r2SCAN with HSE06 band edges run on CuMgVO4 (Cmcm), Mg-site vacancy (v_Mg), optimal growth conditions for forming the defect (remark: further charges may be stable) finished: E_form at the VBM (q = -1) = 1.98 eV, E_form at the VBM (q = -2) = 3.35 eV
r2SCAN with HSE06 band edges run on MgBeSn2P4 (I-4), P-site vacancy (V_P) finished: number of unpaired electrons (q = +1) = 0.00, number of unpaired electrons (q = 0) = 1, number of unpaired electrons (q = -1) = 0.00
r²SCAN run on B2 ZrCo (Pm-3m), (110) surface, ending in ZrCo over ZrCo finished: change in distance of the outermost Zr atoms from the slab midplane on relaxation = 0.05 Å, change in distance of the outermost Co atoms from the slab midplane on relaxation = -0.26 Å
r2SCAN+rVV10 with HSE06 band edges run on molybdenum ditelluride (P-6m2), substitutional Sb on the Te site (Sb_Te), 2h site at (1/3, 2/3, 0.08), under growth conditions most favorable to the defect (remark: further charges may be stable) finished: formation energy for E_F in the middle of the band gap = 0.65 eV
HSE run on Rb2SiF6 (Fm-3m), (110) surface, ending in 2 F over Rb2SiF2, from the bulk band edges finished: E_vac − E_VBM = 10.1 eV
HSE run on ZnxMg1−xTiO3 (x = 0.625) (R-3), randomly substituted solid solution finished: band gap from the valence band maximum to the conduction band edge near k = (0.13, 0.11, 0.35) = 5.11 eV
r2SCAN with HSE06 band edges run on Sr2VN3 (C2/c), Si on N's site, site 8f at 0.22 0.34 0.37, in the growth that favours it most finished: E_form at the VBM (q = +3) = -0.65 eV, E_form at the VBM (q = +2) = 0.13 eV, E_form at the VBM (q = +1) = 1.20 eV, E_form at the VBM (q = 0) = 3.15 eV, E_form at the VBM (q = -1) = 4.88 eV
r²SCAN run on ZrCr2 (001) (Cmcm), terminated by a half layer of Cr, with Zr beneath finished: surface energy γ = 2.2 J/m2
r2SCAN+rVV10 with HSE06 band edges run on CsKZrS3 (C2/c), S vacancy, site 4e at 0 0.79 0.25, in the growth that favours it most (remark: further charges may be stable) finished: formation energy for E_F in the middle of the band gap = 0.34 eV
r2SCAN with HSE06 band edges run on strontium zinc oxide (Pnma), O interstitial (O_i), optimal growth conditions for forming the defect finished: E_form at the VBM (q = +1) = 1.91 eV, E_form at the VBM (q = 0) = 1.76 eV, E_form at the VBM (q = -1) = 4.33 eV, E_form at the VBM (q = -2) = 6.70 eV
r²SCAN run on Pr5GeSi2 (101) (I4/mcm), Pr-terminated, with Pr and Si beneath and, on the other side, Pr-terminated, with Si beneath finished: average surface energy = 1.01 J/m2, mean surface stress (f_xx + f_yy)/2 (tension positive) = 0.7 N/m
r²SCAN run on Sc2Fe3Si (10-10) (P63/mmc), Sc2Fe-terminated, with 2 Fe beneath finished: E_vac − E_F = 3.7 eV
r²SCAN run on EuNi5As3 (021) (Cmcm), terminated by a half layer of Ni, with Eu beneath finished: E_vac − E_F = 3.8 eV
HSE run on Ge3F8 (P21/c) finished: calculated 1L band gap = 6.04 eV
HSE run on tungstenite (tungsten disulfide) (P63/mmc), substitutional N on the S site paired with an interstitial H atom (N_S–H_i) finished: μ_spin(q = 0) = 0 μ_B
HSE run on θ-alumina, substitutional N on the O site paired with an Al-site vacancy (N_O–V_Al) (remark: N_O–v_Al(+2) can rearrange into a lower defect; N_O–v_Al can rearrange into a lower defect) finished: E(3+/2+) - E_VBM = 1.55 eV, E_CBM - E(3+/2+) = 5.02 eV, E(2+/+) - E_VBM = 1.78 eV, E_CBM - E(2+/+) = 4.79 eV